Calculated properties

KNaCu2Te2 (P-3m1), (11-20) surface, 8.8 Å film by HISS → calculated smallest direct gap 2.834 eV